Formula  Symmetry  Theory  Electronic density of states at the Fermi level N(EF) [per eV per atom]
C20H20AsF6O4S12  P-1  r2SCAN+rVV10  0.081